a near-interface Ga dangling bond (three N neighbours) with an extra S, SiO2 on polar-face GaN (0.7 Å deep in GaN, interface 1, Ga-face (0001) GaN/SiO2) was studied in HSE06 (remark: one site in one model; a metastable level; a lower structure may be missing; the passivant also bonds to other atoms; this method missed its lab check), where its Fermi level position above the GaN VBM where the stable charge state changes between +1 and 0 equals 2.21 eV and its Fermi level position above the GaN VBM where the stable charge state changes between 0 and -1 equals 1.66 eV.